[hybrid DFT (HSE06)] Mn₃Ir₁₃ (Amm2) (remark: not the ground state): computed E_gap = 0.0 eV
[DFT-PBEsol] Mg₄RhPd₂Ag (R-3m), +1.5% (11-20) biaxial strain: density of states within about 0.2 eV of the Fermi energy = 0.422 states/eV per atom, strain energy = 3.625 meV/atom, mean in-plane normal stress in the tension-positive convention = 2.431 GPa
[DFT-PBEsol] ZrPt₇ (Fm-3m), uniaxial strain ∥ [111]: +3%, transverse dimensions constant: density of states within about 0.2 eV of the Fermi energy = 1.015 states/eV per atom, strain energy = 15.59 meV/atom, uniaxial stress σ (positive in tension) = 10.42 GPa
[PET-MAD-S 1.6+D3(BJ) (machine-learned potential)] GeBi6Te10 (R-3m): C44 = 21.07 GPa, ν (Hill average) = 0.250